a Co7Ta6(10-11) slab in R-3m (d_slab = 12.3 Å) was studied in EAM (force field), where its specific surface energy equals 2.38 J m-2.
Within HISS, Ca2Pd4Ge3Si in C222 is found to have a density of states within about 0.4 eV of the Fermi energy of 0.336 states/eV per atom.
Within r2SCAN+rVV10, RhCo2Ni3Al6 in Amm2 is found to have a density of states within about 0.4 eV of the Fermi energy of 0.473 states/eV per atom.
Within DFT (PBEsol), a neutral platinum vacancy defect (v_Pt) (7-fold site) in Zn2Pt7Ca3 in C2/m (36-site supercell) is found to have a density of states within about 0.4 eV of the Fermi energy of 0.496 states/eV per atom.
The (110) surface of Sn2MnTe4 in C2/m (11.7 Å film) was studied in DFT (PBEsol), where its specific surface energy equals 0.36 J m-2.
a Cr2Ti2CN3(11-20) slab in R-3m (d_slab = 7.4 Å) was studied in DFT (LDA), where its magnetic moment equals 0.00 μB per atom.
Within PBEsol+SOC, a neutral Zr-on-I antisite (site 2 of 2) in ZrRuI6 in P31m (24-atom cell) (remark: doubtful: a missing or small moment may come from starting with too little spin, or none) is found to have a M_tot per cell of 0.025 Bohr magnetons and a largest local spin magnetic moment μ_spin of 0.034 Bohr magnetons.
Within r2SCAN+rVV10, an ordered In0.2Ga0.8As(100) slab in I-4m2 (d_slab = 4.1 Å) is found to have an electron affinity (EA) of 3.71 eV.
Within DFT (r2SCAN), a neutral iridium vacancy defect (v_Ir) in Rh3Ir in Pmmm (32-atom simulation cell, Ir-rich chemical potentials) is found to have a defect formation enthalpy ΔHf of 1.78 eV.
Within DFT (r2SCAN), a neutral carbon vacancy defect (v_C) (site 6 of 8) in Ta5Zr3C8 in Cm (48-site supercell) is found to have a density of states within about 0.4 eV of the Fermi energy of 0.255 states/eV per atom.
Ga5AsNSb3 in Cm was studied in DFT (r2SCAN), where its ρ equals 5.710 g/cm3, its avg. NN distance rNN equals 2.347 Å, its unit cell dimension a equals 13.32 Å, its b equals 4.082 Å, its cell parameter along the c axis equals 9.925 Å and its lattice angle β of the conventional cell equals 120.1 °.
Within vdW-DF3-opt1, a neutral Pd vacancy (13-fold site) in Pd5Al2 in P-1 (28-atom cell, Al-rich) (remark: doubtful: it includes the strain energy of another functional's geometry) is found to have a defect formation enthalpy ΔHf of 0.77 eV.